G0W0@ωB97X-D3(BJ)//ωB97X-D3(BJ) gives gaseous LaH(NHMe)2 (name: hydridobis(methylamido)lanthanum) (remark: not checked against measurements) a binding energy of occupied level 13 (counted from the highest, with levels of like energy grouped) of 26.2 eV and a binding energy of occupied level 14 (counted from the highest, with levels of like energy grouped) of 26.9 eV.
HSE06 on r2SCAN geometries gives an O atom (bonded to 2 Ga and 1 Zn; 1.71 Å from the defect) at interstitial H (charge +1; as a hydroxyl; nearest metals Zn at 2.3 Å, Ga at 2.6 Å, Ga at 2.6 Å, Zn at 2.6 Å and Zn at 2.7 Å) in a-GaZnO (Ga:Zn = 1:1) (remark: such values missed their lab check; a learned potential made the glass) a quadrupole coupling C_Q of ¹⁷O of 4.94 MHz.
r2SCAN+rVV10 predicts that the reaction Sr* + 2 F* + NH3(g) → Sr vacancy + SrF(NH2)(g) + HF(g) at a top Sr atom (originally bonded to 7 F) on (111) surface of SrF2 (cell area 1.29 nm²) (remark: this method missed its lab check on which materials etch) has an overall reaction energy per atom removed of 8.48 eV.
r2SCAN on HSE06 geometries gives As on C's site next to interstitial C in C (space group Fd-3m) (charge +2, spin 1/2, about Cs symmetry, nucleus: C with 3 C at 1.31 to 1.40 Å, part of the defect, 1.31 Å from the atom with the most spin) (remark: in a test radical the isotropic part was over 25% off the all-electron value) an isotropic ¹³C hyperfine coupling a of -25.5 MHz and an axial ¹³C hyperfine coupling b (A∥ = a + 2b) of -3.92 MHz.
r2SCAN+rVV10//rev-vdW-DF2 predicts that loss of one H atom from adsorbed CH3CHCH2 to the surface, forming CH2CHCH2* and H*, on Al-terminated NiAl(100) (remark: the same calculation in rev-vdW-DF2 missed its lab check) has an activation barrier from the adsorbed reactant of 0.95 eV and an energy of the transition state relative to the gas-phase reactant of -0.86 eV.
HISS gives interstitial H atom in the vicinity of the a-HfO2/a-SiO2 interface (z = 3.4 Å into a-SiO2 (z = 0 at interface 1), nearest bonded atoms 1 O at q = +1 and 1 Si at q = -1) (remark: one site in one model; the same calculation in HSE06 missed its lab check) an effective correlation energy U (charge 0) of -3.25 eV.
rev-vdW-DF2 predicts that the transition state for diffusion of H into the Al-terminated θ-CuAl2(001) surface (1.4 H atoms/nm², between its most stable site up to 2.15 Å deep and that 2.15 to 5 Å deep) has a vibrational frequency of H in the fixed host (lower of two modes across the path) of 453 cm⁻¹ and a vibrational frequency of H in the fixed host (higher of two modes across the path) of 1770 cm⁻¹.
PBEsol predicts that polar orthorhombic (Pca21) HfO2 with Y on 6.25% of the cation sites and Mo on 3.12% of the cation sites (stress-free, one quasi-random Hf29Y2MoO64 cell, single domain, axis 1 the long one and 3 along the polarization as counted from fluorite) (remark: not checked against measurements) has an elastic constant C44 of 87 GPa, an elastic constant C55 of 85 GPa and an elastic constant C66 of 124 GPa.
harmonic transition-state theory on r2SCAN+rVV10//rev-vdW-DF2 gives the splitting of surface-bound Si2H6 into adsorbed SiH3SiH2 and one hydrogen adatom on the silicon-terminated (111) face of CoSi2 precovered with 9.9 chlorine atoms per square nanometer (A = 1.12 nm²) (remark: the same calculation in rev-vdW-DF2 missed its lab check on clean surfaces' barriers; the surface itself rearranges; the layer has a lower arrangement that the search missed; the layer rearranges into a higher form than its reference, and a lower one may exist; may include a further rebuilding of the surface; a lower path may have been missed) a log10 of the forward rate constant in s⁻¹ (200 °C) of -10.6, a log10 of the forward rate constant in s⁻¹ (300 °C) of -6.8 and a log10 of the forward rate constant in s⁻¹ (400 °C) of -4.2.
r2SCAN with HSE06 band edges predicts that Pd on a lattice site in c-Si (remark: a charge may not be stable) has a highest stable charge of 2 e.
rev-vdW-DF2 predicts that the splitting of surface-bound NH3 into adsorbed NH2 and one hydrogen adatom on the silicon-terminated (10-12) face of NbSi2 precovered with 5.9 nitrogen atoms per square nanometer (A = 1.53 nm²) (remark: this method missed its lab check on clean surfaces' barriers; the layer has a lower arrangement that the search missed; the surface itself rearranges; counts from the reactant's rearranged layer; the top may be too high, as its layer is in a higher form than the reactant's) has an energy of the transition state less that on the clean surface, both relative to the gas of -0.07 eV.
r²SCAN gives GaSb (space group F-43m) (uniaxial strain εzz, z ⊥ (100), εxx = εyy = εxy = 0) a volume change (at 18% tensile strain) of 18.0 %, a volume change (at 21% tensile strain) of 21.0 %, a volume change (at 24% tensile strain) of 24.0 %, a volume change (at 27% tensile strain) of 27.0 %, a volume change (at 30% tensile strain) of 30.0 % and a volume change (at 33% tensile strain) of 33.0 %.
PBEsol ΔSCF on HSE06 geometries gives an O atom (bonded to 2 Si at 1.63 to 1.64 Å with an angle of 130°; 0.2 Å from the defect's centre; 3.2 Å into the amorphous Si4O5N2 from the interface) at an N vacancy (charge 0; spin moment 1 μB; 3.0 Å into the amorphous Si4O5N2 from the interface) in a stack of Si4O5N2/Si(001) stack (remark: atoms' shifts narrowly missed their lab check; one small model of the interface; the mean of any spin-split line; atoms move off their sites) a core-level O 1s binding-energy shift (relative to the mean line inside the amorphous Si4O5N2 without the defect) of -0.61 eV.
optB88-vdW//rev-vdW-DF2 predicts that the reaction Mo(C6H6)2(g) + 2/3 Si3H8(g) → MoSi2(s) + 2 C6H6(g) + 8/3 H2(g) (remark: this method missed its lab check, putting depositions too far uphill) has an electronic reaction energy of -3.08 eV, a reaction free energy with each gas at 1 bar (200 °C) of -4.77 eV, a reaction free energy with each gas at 1 bar (300 °C) of -5.10 eV and a reaction free energy with each gas at 1 bar (400 °C) of -5.43 eV.
HSE06 on r2SCAN+rVV10 geometries gives polar orthorhombic (Pca21) ZrO2 with La on 6.25% of the cation sites and compensating vacancies on 1.56% of the O sites ((001) film at -3% biaxial strain, one quasi-random Zr30La2O63 cell, uniform polarization reversal with the polar and spacer layers swapping roles) (remark: not checked against measurements) a switching barrier of 45.5 meV per formula unit.
DD-r2SCAN + one-dimensional multiphonon theory with HSE06 coupling predicts that Y substituting for Hf adjacent to interstitial H in monoclinic HfO2 (M_tot = 1 μ_B at q = +1, M_tot = 0 μ_B at q = 0) (remark: the host also self-traps holes; from an extrapolated curve; near or past the s-wave limit, so it only shows fast capture; such values missed their lab check badly, and real capture can be far faster) has a direct multiphonon capture cross-section at 300 K (hole capture at charge 0) of 2.1e-14 cm².
transition-state theory on r2SCAN+rVV10 with PBEsol's prefactor predicts that a single Ta adatom at a close-packed step of Nb(110) (remark: this method missed its lab check on barriers; the program warned about an electronic state; the slab's magnetism may be an artefact) has a rate per path of hopping on the terrace (25 °C) of 1.3e+06 s⁻¹, a rate per path of hopping on the terrace (100 °C) of 2e+07 s⁻¹, a rate per path of hopping on the terrace (250 °C) of 4.7e+08 s⁻¹ and a rate per path of hopping on the terrace (400 °C) of 2.7e+09 s⁻¹.
HISS gives an N-Si2 dangling bond near the polar GaN/Si3N4 interfaces (2.7 Å into the amorphous Si3N4 from interface 1, the Ga face, (0001), of GaN against Si3N4, total charge 0, reaction: N• + H2 → N-H + H) (remark: one path at one site in one model; the bonds that change differ from those named; not checked against measurements) a reaction energy from separated reactants to separated products of -0.31 eV.
r2SCAN+rVV10 gives a single Ag adatom on Al(111) under 1.5% of biaxial compression a distance to the nearest Al atom (at the easiest hop's saddle) of 2.52 Å, a height above the clean surface's outermost atom (at the easiest hop's saddle) of 1.94 Å and a magnitude of its Hirshfeld spin moment (at the easiest hop's saddle) of 0.00 μB.
HISS gives Sc substituting for Si adjacent to vanadium substituting for Si in 4H-SiC (space group P6_3mc) (kk configuration on Si sites, total magnetic moment 1 μ_B for q = -1 and 2 μ_B for q = -2) (remark: the pair isn't bound at some charges; such values missed their lab check) a vertical emission energy if radiative (electron capture at charge -1) of 0.47 eV, a vertical photoionization energy (electron release from charge -2) of 1.42 eV, a vertical emission energy if radiative (hole capture at charge -2) of 2.26 eV and a vertical photoionization energy (hole release from charge -1) of 3.21 eV.
LAK on r2SCAN geometries gives a Ga atom (bonded to 4 O; 3.54 Å from the defect) at interstitial H (charge -1; as H on metal; nearest metals In at 1.8 Å, Zn at 2.1 Å, Ga at 2.7 Å, Zn at 3.1 Å and Ga at 3.5 Å) in a-In–Ga–Zn–O with cation ratio In:Ga:Zn = 3:2:1 (remark: such values missed their lab check; a learned potential made the glass; usually not the lowest form at this charge) a quadrupole coupling C_Q of ⁷¹Ga of 20.0 MHz.
transition-state theory with Eckart tunneling on CCSD(T)//ωB97X-D3(BJ) predicts that the reaction of SiF4 with HN(CH3)2 to form SiF3N(CH3)2 and HF in the gas phase (remark: the same calculation in ωB97M-V missed its lab check on rates) has a log10 of the rate constant in cm³ molecule⁻¹ s⁻¹ (100 °C, high-pressure limit) of -27.9, a log10 of the rate constant in cm³ molecule⁻¹ s⁻¹ (200 °C, high-pressure limit) of -25.0, a log10 of the rate constant in cm³ molecule⁻¹ s⁻¹ (300 °C, high-pressure limit) of -23.1 and a log10 of the rate constant in cm³ molecule⁻¹ s⁻¹ (400 °C, high-pressure limit) of -21.7.
r2SCAN+rVV10 gives anatase-type TiO2 containing 1 interstitial Li and 1 Ti-site La for every 16 formula units (lowest in energy of the arrangements tried, cell shape and volume relaxed, space group P1) (remark: not checked against measurements) a share of O in the valence band edge of 0.96 and a share of Ti in the conduction band edge of 0.97.
r2SCAN+rVV10 predicts that a bilayer of HfSSe (Se-Hf-S from the bottom) on HfS2 midway between AbC AcB and AbC BaC stacking (sites lettered from the bottom, anions in capitals, strained to a common lattice) (remark: not checked against measurements) has an energy relative to AbC AcB stacking of 13.25 meV per unit cell, an interlayer spacing between the facing atomic planes of 3.238 Å and an electrostatic potential step (vacuum above minus below) of 34.5 mV.
HSE06 gives a germanium dangling bond with three silicon neighbors near the interface between SiO2 and relaxed Si0.75Ge0.25(001) (0.5 Å into the Si0.75Ge0.25 from interface 2, total charge 0, reaction: Ge• + H2O → Ge-OH + H) (remark: one path at one site in one model; the released atom ends up bonded, not free; an end point may not be fully relaxed; not checked against measurements) a reverse barrier of 0.69 eV.
rev-vdW-DF2//r2SCAN+rVV10 predicts that GaMe3 adsorbed on hydroxylated monoclinic ZrO2(001), with 7.5 bridging OH per nm² (coverage 0.93 per nm², intact) (remark: not checked against measurements) has an adsorption energy (negative if bound) of -0.84 eV.
CCSD(T)//ωB97X-D3(BJ) predicts that the process ZrCl4(OH2)(g) + e⁻ → ZrCl3(OH2)(g) + Cl⁺(g) + 2e⁻ (remark: not checked against measurements) has a thermochemical threshold energy at 0 K of 17.66 eV.
ωB97M-V/C-PCM//B3LYP-D4 predicts that the aqueous cleavage of the Si-N bond of Si(NH2)(OH)2-N(SiH3)2 (a cluster model of silicon nitride) by HO2⁻ (keeping its O-O bond) (3 further explicit waters, etchant at 1 mol/L, associative path) (remark: this method missed its lab check; ωB97M-V's Si-N barriers are far below those from measured etch rates) has a Gibbs energy barrier at 25 °C (largest rise from the reactants or any minimum reached first) of 66.8 kJ/mol and a log10 of the Eyring rate per bond in s⁻¹ (25 °C, 1 mol/L of etchant) of 1.1.
a mean-field microkinetic model on RPBE//rev-vdW-DF2 (worse than guessing on published processes) predicts that thermal ALD of Ru on Ru(10-15) using Ru(chd)(CO)3 followed by O2 and then H2 (doses: 10 Pa for 2 s then 100 Pa for 10 s then 100 Pa for 10 s, with 5 s purges, chd: 1,3-cyclohexadiene) (remark: this model missed its lab check; every site acts as a step edge in the model; the precursor already loosens a ligand as it lands; the model has no sink for the precursor's carbon, so any that stays limits growth; saturation is unsure, as dense layers rebuild the surface; self-limited growth) has a net Ru growth per cycle (100 °C) of 20 atoms/nm².
r²SCAN predicts that a near-interface Ga vacancy, Al2O3 on (0001) GaN (d = 3.4 Å into GaN, interface 1: Ga-polar GaN(0001)/Al2O3) (remark: one site in one model; shallow levels aren't counted; the defect moves or rebonds away from this site; includes a wider rearrangement of the stack) has a stable charge with the Fermi level at the VBM of GaN of 3 e and a stable charge with the Fermi level at the CBM of GaN of -3 e.
r2SCAN-D4//ωB97X-D3(BJ) predicts that the polar dissociation of an isolated Cr(CO)4(OH2) molecule to Cr(CO)3(OH2)⁻ and CO⁺ by electron impact (remark: not checked against measurements; a ground state's spin is unsure) has a thermochemical threshold energy at 0 K of 14.57 eV.
harmonic transition-state theory on optB88-vdW//rev-vdW-DF2 predicts that the reaction SiHCl3* → SiCl3* + H* on Si-terminated MnP-type RhSi(011) (axes b < a < c) precovered with 12.6 Si per nm² (A = 1.58 nm²) (remark: the same calculation in rev-vdW-DF2 missed its lab check on clean surfaces' barriers; the search may have missed a lower arrangement of the layer; may be too fast, as any rise to the separated fragments isn't counted) has a log10 of the forward rate constant in s⁻¹ (200 °C) of 8.4, a log10 of the forward rate constant in s⁻¹ (300 °C) of 9.1, a log10 of the forward rate constant in s⁻¹ (400 °C) of 9.5 and a log10 of the reaction probability per collision from the gas (300 °C) of -2.4.